Calculated properties

Task: estimate the DFT (r2SCAN) result for Heusler Ni2TaAl(111) (non-spin-polarized).
Answer: surface energy σ 2.31 J/m²

Task: estimate the DFT (r2SCAN) result for the (130) surface of LuMoO4 (space group C2/c).
Answer: surface energy σ 1.12 J/m²

Task: estimate the DFT (r2SCAN) result for ZnAlSbTe(01-18) (space group R3m).
Answer: surface energy σ 0.49 J/m²

Q: What does DFT (r2SCAN) give for Th2C(0001) (space group R-3m)?
A: The surface energy σ is 0.73 J/m².

Q: What does DFT (r2SCAN) give for the (100) surface of MnFeCo2 (space group Fm-3m)?
A: The surface energy σ is 2.60 J/m².

Q: What does DFT (r2SCAN) give for Ba3CrSe5(10-10) (space group P63/mcm)?
A: The surface energy σ is 0.43 J/m².

Task: estimate the DFT (r2SCAN) result for Sc5SbTe5(20-1) (space group C2/m).
Answer: surface energy σ 0.45 J/m²

Q: What does DFT (r2SCAN) give for Cu2Al2Te3S(110) (space group C2)?
A: The surface energy σ is 0.39 J/m².

Task: estimate the r2SCAN+rVV10 result for PbGeSe2(110) (space group Pm).
Answer: surface energy σ 0.30 J/m²

Q: What does DFT (r2SCAN) give for LaY5Cu4(130) (space group P4/m)?
A: The surface energy σ is 1.07 J/m².

Task: estimate the DFT (PBEsol) result for Zr2CAs(10-10) (space group P63/mmc).
Answer: surface energy σ 1.55 J/m²

Task: estimate the DFT (r2SCAN) result for the (100) surface of InGaN2 (space group Pmc21).
Answer: surface energy σ 1.63 J/m²

Task: estimate the DFT (r2SCAN) result for Ag2Al2Te3Se(001) (space group C2).
Answer: surface energy σ 0.35 J/m²

Q: What does DFT (r2SCAN) give for MnP-type PtSi(110)?
A: The surface energy σ is 1.34 J/m².

Task: estimate the DFT (r2SCAN) result for TlBa5I4(210) (space group I4/m).
Answer: surface energy σ 0.29 J/m²

Task: estimate the DFT (r2SCAN) result for CsRb2Ho(PO4)2(0001) (space group P-3m1).
Answer: surface energy σ 0.33 J/m²